Simulation summary

When S on C's site next to interstitial C in C (Fd-3m) (charge +1, spin 1/2, about C1 symmetry, nucleus: C with 3 C at 1.43 to 1.53 Å and 1 S at 1.65 Å, 2.19 Å from the atom with the most spin) is calculated with DD-PBE0 on HSE06 geometries, the isotropic ¹³C hyperfine coupling a is 55.5 MHz, the axial ¹³C hyperfine coupling b (A∥ = a + 2b) is 4.83 MHz and the net spin on the atom (in its Voronoi cell) is 0.038 electrons.
We ran PBEsol on HSE06 geometries on the Cu_Si defect in beta-SiC (3C polytype, charge -2, spin 1/2, about C1 symmetry, nucleus: C with 3 Si at 1.80 to 1.83 Å and 1 Cu at 2.03 Å, 2.03 Å from the atom with the most spin) and found that its isotropic ¹³C hyperfine coupling a is 14.5 MHz, its axial ¹³C hyperfine coupling b (A∥ = a + 2b) is 9.86 MHz and its net spin on the atom (in its Voronoi cell) is 0.107 electrons.